First-principles data

vdW-DF3-opt1 predicts that V3Au2 in I4/mmm has a formation energy of -0.10 eV/atom.
RPA@r²SCAN gives ZrTiTa2Si2 in P4mm a formation energy of -0.59 eV/atom.
PBEsol+DMFT gives NaMnCl3 in R-3 (+3% biaxial strain in the (11-20) plane) a largest lasting moment of a d shell in the paramagnet of 4.884 μB and a largest instantaneous moment of a d shell of 4.896 μB.
r²SCAN+rVV10 gives Pb2In2STe4 in R3m a volume of 31.2 Å³/atom.